Calculated properties

| formula | symmetry | case | experiment | method | remark | result |
|---|---|---|---|---|---|---|
| TiCuAl2 | P4/mmm | neutral Al on the Ti site, relative to the pure elements, supercell of 32 atoms | - | PET-OMAD-S (machine-learned potential) | - | formation energy 0.37 eV |
| Pb2Si(010) surface | Imm2 | 6.9-Å-thick slab | - | PET-OMAD-S (machine-learned potential) | doubtful: the cells may differ in a second way, such as a distortion that only some of them made, so their differences needn't come from the stated change | surface energy 0.20 J/m2 |
| CdMg3O4 | Cm | - | - | DFT (PBE) | - | lattice constant a 12.22 Å; lattice constant b 3.373 Å; lattice constant c 5.872 Å; density 3.887 g/cm³; mean distance to the nearest neighbour 2.016 Å; β of the conventional cell 118.4 ° |
| GaAlSb2 | R3m | (11-20) surface, 8.8 Å film | - | DFT (PBE) | - | electron affinity 3.97 eV |
| YGaAlN3 | P2_1 | - | - | rev-vdW-DF2 | - | hole mass (harmonic mean over directions) 1.371 m_e |
| rock-salt PbTe | Fm-3m | (001) surface, 12.9 Å film | PbTe (cubic, Fm-3m): electron affinity 4.6 eV (298 K) | DFT (r2SCAN) | - | electron affinity 3.35 eV |
| InTe (indium(II) telluride) | Fm-3m | (001)-oriented surface, 9.4-Å-thick slab | - | rVV10 | - | work function 4.77 eV |
| Hf2TiS6 | C2/m | - | - | DFT (PBEsol) | - | theoretical band gap 0.26 eV |
| Ta2Si (ditantalum silicide) | I4/mcm | neutral Ta vacancy, Ta-rich environment, 24 atoms per supercell | - | PET-MAD-S 1.6 (machine-learned potential) | - | formation energy 3.04 eV |
| antifluorite dimagnesium germanide | Fm-3m | Zn replacing Mg, substituted fraction x = 1/16 | - | DFT (PBE) | - | lattice constant a 6.398 Å; mean distance from the doped site to its 4 nearest neighbours 2.747 Å; change in volume per atom -1.010 % |
| HfTa3C4 | R-3m | +3% biaxial strain in the (111) plane | - | r²SCAN+SOC | - | density of states within about 0.4 eV of the Fermi level 0.317 states/eV per atom |
| WMoS4 | P-6m2 | vanadium replacing Mo, substituted fraction x = 1/4 | - | rev-vdW-DF2 | - | substitution energy 0.02 eV |
| Ni4Pt2Si3 | Amm2 | - | - | SevenNet-l3i5 (machine-learned potential) | - | bulk modulus 171 GPa |
| CrF2 (chromous fluoride) | P2_1/c | (010)-oriented surface, 4.6-Å-thick slab | - | PBE+U | - | net magnetic moment 1.33 μB/atom |
| PbSnSeTe(11-20) surface | R3m | 6.6-Å-thick slab | - | DFT (PBEsol) | - | surface energy 0.45 J/m2 |
| InGaO3 | R3c | Zn replacing Ga, dopant: Zn, 25% | undoped InGaO3 (β-Ga2O3 type, C2/m): band gap 3.3 eV (approximate) | DFT (PBE) | - | theoretical widest gap near the Fermi level 1.550 eV; theoretical gap between filled and empty levels 0.000 eV |